First-principles data

HSE06 run on Si (silicon), Se_{Si}–V_{Si} pair, -1 charge state, S = 1/2, symmetry close to Cs (remark: sensitive to the k-mesh) finished: summed spin population Σρ(Se) = 0.01 electrons, summed spin population Σρ(Si) = 0.99 electrons